Pt_Rh in KSrRhH6 (F-43m, cubic) (substituted fraction x = 1/8) was studied in SevenNet-l3i5 (machine-learned potential), where its energy of substitution equals -0.43 eV.